Calculated properties

At the HSE06 level, a Si vacancy with added 2 H near the interface of pseudomorphic Si0.75Ge0.25 on Si(001) (3.4 Å into the Si from interface 1) (remark: one site in one model; a nearby site is lower; a lower state of another sort isn't counted; not checked against measurements) shows a binding energy of 2 H relative to free atoms (positive = bound), in charge state 0 before and after of 6.15 eV, a binding energy relative to 2 atomic H (positive if bound), E_F = 0 at the Si₀.₇₅Ge₀.₂₅ VBM of 6.15 eV and a binding energy relative to 2 atomic H (positive if bound), Fermi level at the center of the Si₀.₇₅Ge₀.₂₅ bandgap of 6.15 eV. According to HSE06, near-interfacial V_O defect containing 2 added H atoms, a-La₂O₃ on a-HfO₂ (within non-crystalline HfO₂, 0.5 Å from interface no. 1) (remark: one site in one model; its depth differs with its charge; not checked against measurements) has a binding energy of 2 H relative to free atoms (positive = bound), in charge state +1 before and after of 4.92 eV. At the r2SCAN level, near-interfacial V_O defect containing 2 added H atoms, a-La₂O₃ on a-SiO₂ (within non-crystalline SiO₂, 1.6 Å from interface no. 1) (remark: one site in one model; a nearby site is lower; a lower state of another sort isn't counted; not checked against measurements) shows a binding energy of 2 H relative to free atoms (positive = bound), in charge state +1 before and after of 4.62 eV. According to r2SCAN, near-interfacial V_O defect containing 2 added H atoms, a-SiO₂ on a-InGaZnO₄ (within non-crystalline InGaZnO₄, 2.2 Å from interface no. 2) (remark: one site in one model; the defect moves or rebonds away from this site; an unsure charge correction; a lower structure may be missing; the passivant doesn't stay bonded at the defect; a nearby site is lower; a lower state of another sort isn't counted; includes a wider rearrangement of the stack; not checked against measurements) has a total energy gain from adding 2 free H atoms, with the Fermi level at the top of the valence band of amorphous InGaZnO₄ of 9.25 eV, a passivation energy gain relative to 2 free H atoms (positive = bound), for a midgap Fermi level in a-InGaZnO₄ of 7.74 eV and a total energy gain from adding 2 free H atoms, with the Fermi level at the bottom of the conduction band of amorphous InGaZnO₄ of 6.23 eV. According to HSE06, a complex of one nitrogen vacancy and 2 hydrogen atoms near the interface of Al₂O₃ on GaN(0001) (d = 1.5 Å into GaN, interface 1: Ga-polar GaN(0001)/Al₂O₃) (remark: one site in one model; the defect moves or rebonds away from this site; includes a wider rearrangement of the stack; not checked against measurements) has a binding energy of 2 H relative to free atoms (positive = bound), in charge state +2 before and after of 3.55 eV, a binding energy of 2 H relative to free atoms (positive = bound), in charge state +1 before and after of 3.34 eV and a binding energy vs. 2 free H atoms (bound if > 0), Fermi energy at the conduction-band minimum of GaN of 3.98 eV. At the HISS level, 2 added H at a regular Si-Si bond near the Si₄O₅N₂/Si(001) interface (within non-crystalline Si₄O₅N₂, 0.1 Å from interface no. 2) (remark: one site in one model; a lower state of another sort isn't counted; not checked against measurements) shows a binding energy of 2 H relative to free atoms (positive = bound), in charge state 0 before and after of 4.00 eV, an energy released on binding 2 free H atoms, E_F = E_VBM of Si of 4.00 eV, an E_bind (positive = bound) referenced to 2 H atoms in vacuum, E_F = (E_VBM + E_CBM)/2 of Si of 4.00 eV and a binding energy w.r.t. 2 gas-phase H atoms (positive when bound), Fermi level at the conduction band edge of Si of 4.00 eV. At the r2SCAN+rVV10 level, a complex of one oxygen vacancy and 2 hydrogen atoms near the interface of amorphous Al₂O₃ on single-layer WSe₂ (within non-crystalline Al₂O₃, 1.7 Å from interface no. 1) (remark: one site in one model; not checked against measurements) shows a binding energy of 2 H relative to free atoms (positive = bound), in charge state 0 before and after of 5.20 eV, a binding energy (positive if bound) relative to 2 free H atoms (Fermi level at mid-gap of monolayer WSe2) of 5.20 eV and a binding energy (positive if bound) relative to 2 free H atoms (Fermi level at the CBM of monolayer WSe2) of 5.20 eV. According to r2SCAN+rVV10, a complex of one oxygen vacancy and 2 hydrogen atoms near the interface of amorphous Al₂O₃ on single-layer MoS₂ (within non-crystalline Al₂O₃, 1.5 Å from interface no. 1) (remark: one site in one model; the defect moves or rebonds away from this site; not checked against measurements) has a binding energy of 2 H relative to free atoms (positive = bound), in charge state 0 before and after of 6.18 eV. According to HISS, a regular Sn-Al bond with added 2 H near the interface of amorphous Al2O3 on SnO(001) (0.7 Å deep in SnO, measured from interface 1) (remark: one site in one model; not checked against measurements) has a binding energy of 2 H relative to free atoms (positive = bound), in charge state 0 before and after of 3.21 eV. According to HISS, the Si vacancy-2H complex in the near-interface region of SiO₂ on strained Si₀.₇₅Ge₀.₂₅(001) matched to Si (3.5 Å deep in Si₀.₇₅Ge₀.₂₅, measured from interface 1) (remark: one site in one model; a nearby site is lower; a lower state of another sort isn't counted; includes a wider rearrangement of the stack; not checked against measurements) has a binding energy of 2 H relative to free atoms (positive = bound), in charge state 0 before and after of 6.42 eV, a binding energy of 2 H relative to free atoms (positive = bound), in charge state -1 before and after of 6.21 eV, a binding energy relative to 2 atomic H (positive if bound), E_F = 0 at the Si₀.₇₅Ge₀.₂₅ VBM of 6.42 eV and a binding energy relative to 2 atomic H (positive if bound), Fermi level at the center of the Si₀.₇₅Ge₀.₂₅ bandgap of 6.42 eV. At the r2SCAN level, an N vacancy with added 2 H near the interface of Si2N2O on Si(001) (0.2 Å into the Si from interface 1) (remark: one site in one model; not checked against measurements) shows a binding energy of 2 H relative to free atoms (positive = bound), in charge state 0 before and after of 5.04 eV, a binding energy of 2 H relative to free atoms (positive = bound), in charge state -1 before and after of 4.80 eV and a binding energy w.r.t. 2 gas-phase H atoms (positive when bound), Fermi level at the conduction band edge of Si of 4.81 eV. At the HISS level, the V_O + 2H defect close to the HfO₂/Si(001) interface (depth 2.7 Å into a-HfO₂ above interface 1, the upper Si(001) face) (remark: one site in one model; not checked against measurements) shows a binding energy of 2 H relative to free atoms (positive = bound), in charge state +1 before and after of 4.39 eV and a binding energy of 2 H relative to free atoms (positive = bound), in charge state 0 before and after of 6.09 eV.